[r2SCAN] Al2C3Ti5 MAX phase, single antimony impurity atom: E_sol(Sb_Al) = -1.54 eV, ΔH_sol(Sb on Al site) at saturation = -0.64 eV, Sb_Al defect relaxation volume ΔV_rel = 1.7 Å^3